DFT results

crystal	case	functional	remark	O K-edge XAS onset shift vs. the same atom in the defect-free structure [eV]	O K-edge absorption centroid shift relative to the same atom without the defect [eV]
amorphous In-Ga-Zn oxide (In:Ga:Zn = 5:1:3)	O atom (neighbours Ga at 1.88 Å (which has 3 O), In at 2.05 Å (5 O), In at 2.18 Å (6 O); 2.96 Å from the defect) at an O vacancy (charge 0; the missing O was bonded to 1 In, 1 Ga and 1 Zn; nearest metals Ga at 1.4 Å, Zn at 1.6 Å, In at 2.1 Å, Zn at 3.3 Å and Zn at 3.4 Å)	LAK with a full core hole on r²SCAN geometries	such values missed their lab check; a learned potential made the glass	-0.48	0.10
amorphous oxide with a metal composition of In:Ga:Zn = 1:3:6	O atom (neighbours Zn at 1.91 Å (which has 4 O), In at 2.09 Å (5 O), In at 2.10 Å (5 O); 1.72 Å from the defect) at an O vacancy (charge +2; the missing O was bonded to 3 In and 1 Zn; nearest metals Zn at 2.4 Å, In at 2.4 Å, In at 2.5 Å, In at 2.7 Å and In at 2.9 Å)	LAK with a full core hole on r²SCAN geometries	such values missed their lab check; a learned potential made the glass; includes a lasting rearrangement of the glass	-0.69	0.39
amorphous oxide with a metal composition of In:Ga:Zn = 2:1:3	O atom (neighbours Zn at 1.89 Å (which has 5 O), Ga at 1.92 Å (4 O), Zn at 1.97 Å (4 O), In at 2.45 Å (6 O); 3.93 Å from the defect) at an O vacancy (charge +2; the missing O was bonded to 2 In, 1 Ga and 1 Zn; nearest metals In at 2.2 Å, Ga at 2.3 Å, In at 2.3 Å, Zn at 2.9 Å and Zn at 3.4 Å)	r²SCAN with half a core hole	such values missed their lab check; a learned potential made the glass; includes a lasting rearrangement of the glass	0.01	0.13
amorphous In-Ga-O with In:Ga = 1:5	O atom (neighbours Ga at 1.87 Å (which has 4 O), Ga at 1.93 Å (4 O), Ga at 2.01 Å (4 O); 1.69 Å from the defect) at an O vacancy (charge +2; the missing O was bonded to 3 Ga; nearest metals Ga at 1.7 Å, Ga at 2.1 Å, Ga at 2.2 Å, Ga at 2.4 Å and Ga at 3.2 Å)	r²SCAN with half a core hole	such values missed their lab check; a learned potential made the glass	0.07	-0.70
a-Ga$_{2}$O$_{3}$	O atom (neighbours Ga at 1.83 Å (which has 4 O), Ga at 1.85 Å (4 O), Ga at 1.86 Å (5 O); 2.79 Å from the defect) at an O vacancy (charge +2; the missing O was bonded to 2 Ga; nearest metals Ga at 2.5 Å, Ga at 2.9 Å, Ga at 3.2 Å, Ga at 3.4 Å and Ga at 3.6 Å)	LAK with a full core hole on r²SCAN geometries	such values missed their lab check; a learned potential made the glass; includes a lasting rearrangement of the glass	0.27	-0.26
low-density amorphous InGaZnO$_{4}$ (5.53 g/cm³)	O atom (neighbours Zn at 1.88 Å (which has 3 O), Zn at 1.93 Å (4 O), In at 2.01 Å (4 O); 3.39 Å from the defect) at an O vacancy (charge +2; the missing O was bonded to 2 In and 1 Zn; nearest metals Zn at 2.8 Å, In at 2.9 Å, Zn at 3.2 Å, In at 3.3 Å and Ga at 3.6 Å)	r²SCAN with half a core hole	such values missed their lab check; a learned potential made the glass	0.01	-0.08
amorphous oxide with a metal composition of In:Ga:Zn = 10:1:1	O atom (neighbours In at 2.07 Å (which has 5 O), In at 2.08 Å (5 O), In at 2.17 Å (6 O); 2.62 Å from the defect) at an O vacancy (charge 0; the missing O was bonded to 3 In and 1 Zn; nearest metals In at 2.1 Å, In at 2.1 Å, Zn at 2.6 Å, In at 2.9 Å and Zn at 3.7 Å)	r²SCAN with a full core hole	such values missed their lab check; a learned potential made the glass	-0.64	-0.09
amorphous oxide with a metal composition of In:Ga:Zn = 4:1:1	O atom (of a hydroxyl; neighbours Zn at 2.06 Å (which has 4 O), Zn at 2.15 Å (4 O), In at 2.25 Å (6 O); H at 0.973 Å; 0.97 Å from the defect) at interstitial H (charge +1; as a hydroxyl; nearest metals Zn at 2.4 Å, Zn at 2.5 Å, In at 2.6 Å, Ga at 2.6 Å and Ga at 2.8 Å)	LAK with a full core hole on r²SCAN geometries	such values missed their lab check; a learned potential made the glass	2.38	0.67